Computed values

## tetragonal Ru2SrLi2O7 (I4/mmm)
r²SCAN shifted to the HSE06 gap results
n∞: 2.82
clamped-ion dielectric permittivity ε(∞): 7.95
refractive index n (λ = 589 nm): 3.37
optical birefringence (λ → ∞): 0.291
double refraction for 589 nm light: 0.618
absorption threshold for vertical transitions at α = 1 μm⁻¹: 2.19 eV

## hexagonal Au6SrBa2 (P6/mmm)
r²SCAN results
ε′(633 nm): -0.25
Im(ε) at 633 nm: 14

## triclinic C12H12ClNO2S3 (P-1)
r²SCAN+rVV10 results
ΔHf: -0.1 eV/atom

## hexagonal Zn2Ir3Mg3B (P-62m)
r²SCAN results
elastic tensor component C11: 283 GPa
elastic tensor component C12: 121 GPa
elastic tensor component C13: 80.3 GPa
elastic tensor component C33: 296 GPa
elastic tensor component C44: 78.6 GPa

## tetragonal Cu4CaAs2 (P4_2/mnm)
r²SCAN results
L* (CIELAB colour): 77
a* coordinate in CIELAB color space: -2
CIELAB yellow-blue coordinate b*: 6
C* (CIELAB color): 6

## tetragonal NiLaCa2Ba (P4/mmm)
r²SCAN results
L* (CIELAB colour): 80
a* coordinate in CIELAB color space: -1
CIELAB yellow-blue coordinate b*: 3
C* (CIELAB color): 3

## Sr2AlSi (Amm2)
r²SCAN results
ΔHf: -0.4 eV/atom

## tetragonal Al2MgSc (P4/mmm)
r²SCAN results
bulk elastic modulus: 75 GPa

## orthorhombic CuK2Cl3F (Amm2)
r²SCAN+rVV10 results
conduction-band effective mass along b: 2.7 m_e
electron effective mass along c: 12 m_e

## tetragonal CuPd3Ba2Sb4 (P-4m2)
r²SCAN results
absorptive part of the interband relative permittivity at 3 eV: 9.6
absorptive part of the interband relative permittivity at 5 eV: 7.8

## K4ICl3 (Cmmm)
r²SCAN+rVV10 results
calculated minimum direct band gap with spin-orbit coupling: 4.47 eV

## hexagonal Tl2Eu (P6_3/mmc)
r²SCAN results
absorptive part of the interband relative permittivity at 0.5 eV: 44
absorptive part of the interband relative permittivity at 0.75 eV: 29
absorptive part of the interband relative permittivity at 1 eV: 30
absorptive part of the interband relative permittivity at 1.25 eV: 32
absorptive part of the interband relative permittivity at 1.5 eV: 38
absorptive part of the interband relative permittivity at 2 eV: 36

## tetragonal GaPt2LaSi (P4/nmm)
r²SCAN results
N(EF): 0.52 per eV per atom

## rhombohedral In3K2RbF12 (R-3m)
r²SCAN results
electron effective mass m*: 0.65 m_e

## orthorhombic Ga3Ru3Sc2 (Pmmm), 99Ru Mössbauer spectroscopy
r²SCAN results
average isomer shift relative to Ru metal: -0.38 mm/s

## monoclinic SnGa2Ca8 (C2/m)
r²SCAN results
bulk elastic modulus: 27 GPa